- tetragonal ruthenium sesquisilicide (space group P4̄c2, No. 116): HSE06 calculated minimum direct energy gap 0.87 eV [measured: band gap 0.44 eV (tetragonal (high-temperature), high-temperature phase, from resistivity, resistivity vs temperature)]
- SrSmCoO4 (space group I4mm), (101) surface, no spin: r²SCAN (remark: may be polar) specific surface energy 1.7 J m⁻²
- Sr₃Pt₃Si (space group Pmmn, No. 59): r²SCAN ρ 7.86 g/cm³, E_hull (compound itself excluded from the hull) 90 meV atom⁻¹, E_coh 4.77 eV atom⁻¹, DOS at E_F 0.37 per eV per atom
- CoPd₃Bi₈(0 0 1) surface (space group P2/m, No. 10), no spin: r2SCAN+rVV10 specific surface energy 0.8 J m⁻²